Calculations on VS3 (vanadium sulfide) (space group P21/m) with GW (G0W0 from r2SCAN) yield a calculated least direct gap of 1.15 eV, a calculated band gap with spin-orbit coupling of 0.84 eV, a quasiparticle weight at valence top of 0.69 and a quasiparticle weight at conduction bottom of 0.70.
Calculations on SnV3S6 (tin vanadium sulfide) (space group P6322) with HSE06 yield a calculated least direct gap of 0.73 eV.
With GW (G0W0 from r2SCAN), we obtain for Ga2Ge2O7 (space group C2/m) a calculated least direct gap of 5.48 eV, a quasiparticle weight at valence top of 0.79, a quasiparticle weight at conduction bottom of 0.84, a calculated band gap with spin-orbit coupling of 5.31 eV and a calculated least direct gap with spin-orbit coupling of 5.48 eV.
With HSE06, we obtain for CaPu2Br6 (calcium plutonium bromide) (space group C2/m) a calculated least direct gap of 1.25 eV.
Calculations on C12H8Cl2MnN4 (space group P21/c) with HSE06 yield a calculated least direct gap of 3.21 eV.
Calculations on La7TcBr12 (lanthanum technetium bromide) (space group R-3) with HSE06 yield a calculated least direct gap of 0.39 eV.
With HSE06, we obtain for Ag2HfTeO6 (space group Fm-3m) a calculated least direct gap of 3.69 eV, a calculated band gap with spin-orbit coupling of 3.32 eV and a calculated least direct gap with spin-orbit coupling of 3.69 eV.
Calculations on Ra3MgTa2O9 (radium magnesium tantalum oxide) (space group P-3m1) with HSE06 yield a calculated least direct gap of 4.99 eV, a calculated band gap with spin-orbit coupling of 4.76 eV and a calculated least direct gap with spin-orbit coupling of 4.76 eV.
Calculations on Na5InCl6 (sodium indium chloride) (space group C2/m) with r2SCAN+rVV10 yield a calculated least direct gap of 3.69 eV.
Calculations on AsSeCl (space group P3m1) with HSE06 yield a calculated least direct gap of 1.74 eV and a calculated band gap with spin-orbit coupling of 1.59 eV.
With HSE06, we obtain for C6H11ClNO2Rh (space group P-1) a calculated least direct gap of 4.18 eV and a calculated band gap with spin-orbit coupling of 4.16 eV.
With HSE06, we obtain for AsOF (space group Cc) a calculated least direct gap of 5.57 eV and a calculated band gap with spin-orbit coupling of 5.48 eV.
Calculations on C11H18N2O3S2 (space group P-1) with HSE06 yield a calculated least direct gap of 4.12 eV and a calculated band gap with spin-orbit coupling of 4.12 eV.
Calculations on Fr2KPuBr6 (francium potassium plutonium bromide) (space group Fm-3m) with HSE06 yield a calculated least direct gap of 3.61 eV.
With HSE06, we obtain for Na2BaU2S7 (sodium barium uranium sulfide) (space group I4/mmm) a calculated least direct gap of 1.97 eV.
Calculations on MnSc2ZrS6 (manganese scandium zirconium sulfide) (space group R3) with r2SCAN yield a calculated least direct gap of 1.56 eV.